| formula | system | method | distance from the V atom to its nearest neighbour, P (charge 0) [Å] | displacement of the V atom from the lattice site (charge 0) [Å] | distance from the V atom to its nearest neighbour, P (charge -1) [Å] | displacement of the V atom from the lattice site (charge -1) [Å] |
|---|---|---|---|---|---|---|
| 3C-GaP | vanadium substitutional on gallium | HSE06 | 2.36 | 0.07 | 2.39 | 0.10 |